Simulation summary

1. theta-TaN [P-6m2]: DFT (r2SCAN) a-axis length 2.940 angstrom, lattice constant c 2.889 angstrom, theoretical density 14.96 g/cm3, avg. NN distance rNN 2.229 angstrom, mean nearest-neighbour (NN) distance of tantalum for a coordination number of 6 2.229 angstrom; vs experimental value: a = 2.933, c = 2.864 Å (WC type, formed under pressure); TaN (phase not stated): density 13.7 g/cm³
2. Al2SeS, sheet: DFT (PBE) a-axis length 3.678 angstrom, avg. NN distance rNN 2.400 angstrom, vertical distance between the top and bottom atoms 4.822 angstrom, mean nearest-neighbour (NN) distance of aluminum for a coordination number of 4 2.448 angstrom
3. HfZrNbN3 [#44]: DFT (r2SCAN) a-axis length 3.189 angstrom, cell parameter along the b axis 4.485 angstrom, lattice constant c 9.637 angstrom
4. Ge3Si2 [#8], substitutional antimony impurity at the germanium site (site 6 of 6), sublattice concentration 1/18: DFT (PBEsol) a-axis length 6.907 angstrom, cell parameter along the b axis 3.977 angstrom, lattice constant c 16.27 angstrom, avg. dopant–NN distance (4 neighbors) 2.588 angstrom, relative change in volume per atom 1.886 %
5. Ta2NbC3 [#164], substitutional vanadium impurity at the niobium site, sublattice concentration 1/4: DFT (r2SCAN) a-axis length 3.147 angstrom, lattice constant c 7.697 angstrom, avg. dopant–NN distance (6 neighbors) 2.201 angstrom, relative change in volume per atom -1.411 %
6. LiTaO3 [#63], substitutional fluorine impurity at the oxygen site (next to 2 Li and 1 Ta), dopant: F, 16.7%: DFT (PBEsol) a-axis length 6.211 angstrom, cell parameter along the b axis 8.882 angstrom, lattice constant c 5.533 angstrom, avg. dopant–NN distance (3 neighbors) 2.651 angstrom, relative change in volume per atom 9.209 %
7. PbSi3C4 [#156], substitutional aluminum impurity at the silicon site (site 3 of 3), sublattice concentration 1/12: DFT (PBEsol) a-axis length 3.231 angstrom, lattice constant c 10.79 angstrom, avg. dopant–NN distance (4 neighbors) 2.007 angstrom, relative change in volume per atom 0.771 %
8. BiSeI [#62], substitutional lead impurity at the bismuth site, sublattice concentration 1/8: DFT (PBE) a-axis length 8.782 angstrom, cell parameter along the b axis 4.240 angstrom, lattice constant c 12.25 angstrom, avg. dopant–NN distance (5 neighbors) 3.053 angstrom, relative change in volume per atom 0.592 %
9. Co3Cu3Sn2 [#25]: DFT (PBEsol) a-axis length 4.239 angstrom, cell parameter along the b axis 5.316 angstrom, lattice constant c 4.594 angstrom, theoretical density 9.700 g/cm3, avg. NN distance rNN 2.531 angstrom, mean nearest-neighbour (NN) distance of copper for a coordination number of 12 2.636 angstrom
10. TiTaAl4 [#38]: DFT (PBEsol) a-axis length 3.967 angstrom, cell parameter along the b axis 3.897 angstrom, lattice constant c 12.13 angstrom, theoretical density 5.961 g/cm3, avg. NN distance rNN 2.705 angstrom, smallest interatomic separation 2.692 angstrom
11. Hf2S3Se [#156]: PBE+D3(BJ) a-axis length 3.640 angstrom, lattice constant c 11.68 angstrom
12. ZrV2 [I41/amd], Na substituting for Zr, under +2.4% of biaxial strain in the (001) plane, 1 in 8: DFT (PBEsol) a-axis length 5.253 angstrom, lattice constant c 7.163 angstrom, avg. dopant–NN distance (16 neighbors) 3.197 angstrom, relative change in volume per atom 2.212 %